Computed values

- FePt6Pd [No. 123]: MACE-MPA-0 (machine-learned potential) (remark: without LO-TO splitting) top optical phonon 199 cm-1
- NaCa4Ta3O12 [Im-3m]: PBEsol (remark: without LO-TO splitting) top optical phonon 903 cm-1
- Mo4V [No. 87]: PET-OMat-S (machine-learned potential) (remark: without LO-TO splitting) top optical phonon 277 cm-1
- MoSnPtTe6 [No. 8]: MACE-MPA-0 (machine-learned potential) (remark: without LO-TO splitting) top optical phonon 154 cm-1
- Hg7S5SeTe [No. 160]: PET-OMat-S (machine-learned potential) (remark: without LO-TO splitting) top optical phonon 267 cm-1
- Sr2AuO2I [R-3m]: SevenNet-l3i5 (machine-learned potential) (remark: without LO-TO splitting) top optical phonon 524 cm-1
- ordered Zn0.4Cd0.6S0.6Te0.4 [No. 160]: PET-OMAD-S (machine-learned potential) (remark: without LO-TO splitting) top optical phonon 305 cm-1
- Co4CuIn3 [No. 123]: PBEsol (remark: without LO-TO splitting) top optical phonon 242 cm-1
- Ag3TlTiS4 [P-43m]: BLYP (remark: without LO-TO splitting) top optical phonon 361 cm-1
- SrTiH4 [No. 166], at 8 gigapascals: PET-MAD-S 1.6 (machine-learned potential) (remark: without LO-TO splitting) top optical phonon 1535 cm-1
- MgHg5S6 [R32]: SevenNet-l3i5 (machine-learned potential) (remark: without LO-TO splitting) top optical phonon 308 cm-1
- Ba2AlPbS6 [No. 123]: MACE-MPA-0 (machine-learned potential) (remark: without LO-TO splitting) top optical phonon 410 cm-1
- BaSr4Sc [No. 38]: PET-OMat-S (machine-learned potential) (remark: without LO-TO splitting) top optical phonon 103 cm-1
- Ta2W4Mo [No. 166]: EAM (force field) (remark: without LO-TO splitting) top optical phonon 218 cm-1
- AuCuBi2O2S2 [No. 115]: MACE-MPA-0+D3(BJ) (machine-learned potential) (remark: without LO-TO splitting) top optical phonon 418 cm-1
- Co4Al3Si [No. 123]: r2SCAN (remark: without LO-TO splitting) top optical phonon 421 cm-1
- Ba4PtAu [No. 12]: PET-OMat-S (machine-learned potential) (remark: without LO-TO splitting) top optical phonon 93 cm-1
- Li6AsBi [No. 187]: BEEF-vdW (remark: without LO-TO splitting) top optical phonon 425 cm-1
- CaAg2Ga3 [No. 191]: PET-OMAD-S (machine-learned potential) (remark: without LO-TO splitting) top optical phonon 226 cm-1
- K2TiN2 [No. 164]: LDA (remark: without LO-TO splitting) top optical phonon 590 cm-1
- IrCuO4 [No. 109]: r2SCAN (remark: without LO-TO splitting) top optical phonon 764 cm-1
- Lu2Pd3ZnSi4 [P-4m2]: r2SCAN (remark: without LO-TO splitting) top optical phonon 386 cm-1
- CaSn2S3 [No. 164]: WC (remark: without LO-TO splitting) top optical phonon 259 cm-1
- TaPt7 [No. 12]: GFN1-xTB (tight binding) (remark: without LO-TO splitting) top optical phonon 164 cm-1